Computed values

Q: What does DFT (r2SCAN) give for LaYO2Te [I4mm]?
A: The hole eff. mass (directional harmonic avg.) is 0.500 m_0.

Q: What does BEEF-vdW give for Fe substituting for Mn in LiMnPO4 [Cmcm] (1 in 4) (remark: not the ground state)?
A: The net spin magnetization integrated over the cell is 19 μB and the largest single-site spin moment (m_max) is 4.538 μB.

Task: estimate the DFT (PBEsol) result for Ni-site Cu in TiRuNiAl [F-43m] (1 in every 8 substituted).
Answer: average DOS within approximately ±0.4 eV of the Fermi level 0.670 states/eV per atom

Task: estimate the DFT (PBEsol) result for the SrMgZnGe2(100) surface [I-4m2] (t_film = 4.4 Å).
Answer: surface energy per unit area 0.8 J/m²

Q: What does hybrid DFT (HSE06) give for K2In2AsP [P-1]?
A: The density is 3.780 g cm⁻³, the mean NN distance is 2.863 Å, the lattice parameter a is 5.921 Å, the b is 8.473 Å, the cell parameter along the c axis is 8.909 Å and the average distance between P and its 3 nearest neighbours is 2.652 Å.

Q: What does r2SCAN+D3(BJ) give for neutral antisite vanadium on the Hf sublattice (site 1 of 3) in VHf3TaS10 [P3m1] (45-atom host supercell)?
A: The average outward relaxation of the first-neighbor shell around the defect is -0.101 Å and the greatest distance moved by any host atom is 0.117 Å.

Task: estimate the PET-MAD-S 1.6 (machine-learned potential) result for a neutral Ca interstitial in CaYPd6 [P-6m2] (24-atom supercell, referenced to the pure elements) (remark: doubtful: the cell, or its vacuum, may be too small for this result).
Answer: formation enthalpy 2.9 eV

Q: What does DFT (r2SCAN) give for Ni-site Al (site 1 of 2) in α-nickel molybdate (1 in every 4 substituted) (remark: doubtful)?
A: The substitution energy is -3.6 eV.

Q: What does r2SCAN+rVV10 give for the Ta2SnO6(010) surface [C2/m] (t_film = 7.7 Å)?
A: The ionisation energy is 5.7 eV.

Task: estimate the hybrid DFT (HSE06) result for Ba5La3S8 [R-3m].
Answer: average DOS within approximately ±0.4 eV of the Fermi level 0.283 states/eV per atom

Q: What does DFT (r2SCAN) give for the neutral K vacancy in KCd4As3 [R-3m] (32-atom supercell, referenced to the pure elements)?
A: The formation enthalpy is 2.4 eV.

Task: estimate the DFT (r2SCAN) result for the neutral Y vacancy (site 2 of 2) in LaY3Te4 [Cmmm] (32-atom host supercell).
Answer: average DOS within approximately ±0.4 eV of the Fermi level 0.544 states/eV per atom